{"compound": "ZrHf2Ba3P6", "space_group": "C2/m", "method": "PET-OMat-S (machine-learned potential)", "cell volume per atom [Å3/atom]": 25}